First-principles data

Compound & Symmetry & Case & Method & Remark & Result \\
\hline
Cs$_5$BiMo$_4$O$_{16}$ & C2/c, no. 15 & O vacancy, Wyck. 8f, x/a = 0.0, y/b = 0.08, z/c = 0.58 & HSE & further charges may be stable & (2+/+) level relative to the valence band maximum 2.98 eV; (2+/+) level's depth below the conduction band minimum 1.89 eV; (+/0) level relative to the valence band maximum 3.59 eV; (+/0) level's depth below the conduction band minimum 1.28 eV \\
TlCd(NO$_2$)$_3$ & R3, no. 146 & antisite Cd on the Tl sublattice & r2SCAN with HSE06 band edges & - & (+/0) level relative to the valence band maximum 2.59 eV; (+/0) level's depth below the conduction band minimum 1.26 eV; (0/-) level relative to the valence band maximum 2.78 eV; (0/-) level's depth below the conduction band minimum 1.07 eV \\
zincblende BN & - & complex of C substituting for B and S substituting for N & r²SCAN & C_B–S_N(0) can rearrange into a lower defect; C_B–S_N(-2) can rearrange into a lower defect; C_B–S_N(-2) has rearranged away from the named sites; C_B–S_N can rearrange into a lower defect & (0/2-) level relative to the valence band maximum 4.90 eV \\
CsAg5Te3 & P42/mnm & F on Te's site, site 4f at 0.4 0.4 0 & HSE & - & (+/0) level relative to the valence band maximum 0.51 eV; (+/0) level's depth below the conduction band minimum 0.01 eV \\
Ag$_2$CdSiSe$_3$S & Cm, no. 8 & Co substituting for Cd & r2SCAN+rVV10 with HSE06 band edges & further charges may be stable & (0/-) level relative to the valence band maximum 1.13 eV; (0/-) level's depth below the conduction band minimum 0.39 eV \\
CaGa$_2$O$_4$ & Pna2$_1$, no. 33 & Si substituting for Ga, Wyckoff position 4a (0.09, 0.69, 0.67) & HSE & further charges may be stable & (+/0) level relative to the valence band maximum 4.83 eV; (+/0) level's depth below the conduction band minimum 0.04 eV \\
Na$_2$B$_{12}$I$_{12}$ & P$\bar{1}$, no. 2 & B vacancy, on the 2i (0.31, 0.52, 0.04) site & r2SCAN+rVV10 with HSE06 band edges & - & (+/0) level relative to the valence band maximum 0.60 eV; (+/0) level's depth below the conduction band minimum 2.11 eV; (0/-) level relative to the valence band maximum 1.34 eV; (0/-) level's depth below the conduction band minimum 1.36 eV \\
bixbyite In$_2$O$_3$ & Ia$\bar{3}$, no. 206 & complex of Hf substituting for In and an In vacancy & HSE & the host may rearrange around Hf_In–v_In(+1) & (+/2-) level relative to the valence band maximum 1.76 eV; (+/2-) level's depth below the conduction band minimum 0.84 eV \\